| Compound | System | Method | Remark | Apparent barrier (transition state vs. separated reactants) [eV] | Activation energy from the adsorbed state [eV] |
|---|---|---|---|---|---|
| a-HfO2 slab with 6.7 surface OH per nm² | reaction [C4H9S]* + Hf(NMe2)4 → NMe2* + [C4H9S]Hf(NMe2)3 (Hf(NMe2)4 = tetrakis(dimethylamido)hafnium) at a full inhibitor layer of butanethiol (bound by BuSH + OH* → C4H9S* + H2O; 3.3 per nm²), A = 1.19 nm² per cell | rev-vdW-DF2//r2SCAN+rVV10 | not checked against measurements; from a constrained structure, not a true saddle; one patch of a glass that a learned potential made | 0.31 | 1.08 |
| Ru(0001) (clean surface) | reaction [C3H8N]* + HfCp(NMe2)3 → NMe2* + [C3H8N]Hf(C5H5)(NMe2)2* (HfCp(NMe2)3 = (cyclopentadienyl)tris(dimethylamido)hafnium) at a full inhibitor layer of trimethylamine (bound by NMe3 → C3H8N* + ½ H2; 3.2 per nm²), A = 1.57 nm² per cell | optB88-vdW//r2SCAN+rVV10 | not checked against measurements; an unconfirmed saddle | 1.42 | 2.41 |